Calculated properties

We ran LAK on r2SCAN geometries on a Zn atom (bonded to 4 O; 2.47 Å from the defect) at an O vacancy holding one H (charge -1; as H on metal; the missing O was bonded to 1 In and 2 Zn; nearest metals Zn at 1.2 Å, In at 1.9 Å, Zn at 2.1 Å, Ga at 3.1 Å and Zn at 3.7 Å) in low-density a-InGaZnO4 model with ρ = 5.53 g·cm⁻³ (remark: such values missed their lab check; a learned potential made the glass; metals trap two of the electrons, and in HSE06 such forms are almost never as stable as charge +1; includes a lasting rearrangement of the glass) and found that its nuclear quadrupole coupling constant C_Q of ⁶⁷Zn is 36.2 MHz.